Simulation summary

Within HISS, Ag_Si in alpha-quartz SiO2 (net spin 1 μB at charge 0 and 0 μB at charge -1) (remark: a lower electronic state was found; such values missed their lab check) is found to have a vertical luminescence energy for conduction-band electron capture, initial defect charge 0 of 4.12 eV, a Franck-Condon photoionization energy for electron release from charge -1 of 7.58 eV, a vertical photoluminescence energy for hole capture at charge -1 of 1.39 eV and a Franck-Condon photoionization energy for hole release from charge 0 of 4.85 eV.

the splitting of the silicon model compound SiF3-SiH(SiH3)2 at the Si-Si bond by the OH⁻ anion in water (3 further explicit waters, etchant at 1 mol/L, associative path) was studied in PBE0-D3(BJ)/SMD//B3LYP-D4 (remark: this method missed its lab check; no saddle was found, so a constrained structure stands in for it), where its first transition-state free energy with respect to infinitely separated reactants (silicon–oxygen bond formation and hydrogen transfer, 25 °C) equals 37.2 kJ/mol.

Within r²SCAN+rVV10, an F atom (bonded to 2 Hf of the surface) of reacted XeF2 (split into Xe (with no bond to the surface) and 2 × F (on Hf)) on amorphous HfO2 with 6.7 F per nm² (coverage 0.84 per nm²) (remark: one small patch, and a learned potential made the glass; the surface is metastable, as it has a lower form; other products may be lower) is found to have a closest F–Hf contact distance to the surface of 2.08 Å, a maximum bond length r_max(F–Hf_surf) of 2.23 Å and a vertical offset Δz from the highest non-H atom of the pre-adsorption surface of -2.4 Å.

Within r²SCAN on HSE06 geometries, a B_Al-Hf_Al pair in 2H-AlN (charge 0, spin 1/2, about C1 symmetry, nucleus: B with 4 N at 1.58 to 1.71 Å, part of the defect, 3.16 Å from the atom with the most spin) is found to have a C_Q(¹¹B) of -0.61 MHz and a net unpaired spin inside the atomic Voronoi polyhedron of 0.034 electrons.

Within HSE06 on r²SCAN geometries, the recoil ejection of Cl from the surface of pristine Ge(100) in the p(2×2) buckled-dimer reconstruction after an uptake of 3.1 HCl nm⁻² (kick along the outward normal to the Cl atom, which has 1 Cl-Ge bond to the surface and is outermost, 1.28 nm² cell at 0 K) (remark: the same calculation in r2SCAN missed its lab check on differences between elements' cohesive energies) is found to have a single-point removal energy of neutral Cl with no geometry optimization of 3.63 eV.

Within r²SCAN, Al diffusing by the vacancy mechanism in Mo3 Si1 (Pm-3n) (on Mo's site, paired with a vacancy of Mo) is found to have a q_Bader(Al) at the transition state of 1.81 e, a m_Al at the TS of 0 μB, a relaxation volume at the saddle point of -3.6 Å3, a shortest Al–Mo separation in the transition-state geometry of 2.46 Å and a shortest Al–Si separation in the transition-state geometry of 2.54 Å.

Within ωB97M-V/SMD//B3LYP-D4, the aqueous-phase oxidation of GeH(SiH3)(OH)-SiH3 (a cluster representing SiGe) at the Ge-Si bond by the ClO⁻ ion (3 further explicit waters, etchant at 1 mol/L, multistep oxidation) (remark: this method missed its lab check; the change with temperature is unreliable; only the oxidant's O transfer was searched, and its Cl transfer may be much faster; ωB97M-V's barriers for Ge and SiGe are far above those from measured etch rates) is found to have a ΔG‡ at 80 °C (maximum rise in G from the reactants or any prior minimum) of 56.3 kJ/mol and a log10 of the Eyring rate constant per bond (s⁻¹) at 80 °C and 1 M etchant of 4.5.

a C vacancy near the interface of SiO2 on the polar faces of 4H-SiC (model 3) (5.8 Å into the 4H-SiC from interface 2, the C face, (000-1), of 4H-SiC against SiO2, at a site bonded to 4 Si) was studied in HSE (remark: one site in one model), where its net spin magnetic moment in charge state +1 equals 1 μB, its shortest Si-Si distance across the vacancy in charge state +1 equals 2.85 Å and its Hirshfeld spin moment of the Si atom carrying the most spin, charge state +1 equals 0.18 μB.

Within r²SCAN, an Co atom dissolved interstitially in amorphous SnO2 (charge +2, mean over cells' lowest sites) (remark: this method missed its lab check; a learned potential made the glass) is found to have a first-neighbour distance of the Co atom of 1.93 Å.

Within r²SCAN+rVV10, the etch step (*N)SiF3 + HF(g) + HF(g) → *NH + HF(g) + SiF4(g) (HF breaking the last Si-N back bond, with a second HF as the proton's relay; once the site has reacted with 2 HF; the site also has a dative bond) on β-Si3N4(0001) terminated with 6.0 NH2/nm² and 6.0 NH/nm² (1.50 nm² cell) (remark: the reference surface relaxed to a lower form) is found to have a ΔE_ZPE for the reaction, from isolated reactants to isolated products of 0.09 eV.

Within rev-vdW-DF2, a 5-atom molybdenum nucleus on the clean monoclinic WO3(001) surface (lowest form found, unreacted with the surface) (remark: the same calculation in r2SCAN+rVV10 missed its lab check) is found to have a per-atom energy with the bulk metal as zero of 1.65 eV and an E_bind per atom, free-atom reference (positive = stable) of 5.11 eV.

Within r²SCAN, Mg on Hf's site next to W on Hf's site in HfZrO4 (Pc) (an ordered alloy, in its lowest form at each charge) (remark: not checked against measurements) is found to have a V_rel (q = 0) of -3.2 Å3, a rate of change of formation energy with (001) in-plane biaxial tensile strain at charge 0 of 57 meV/% and a dE_f/dε (uniaxial stress ∥ [100], tensile ε > 0, q = 0) of 5 meV/%.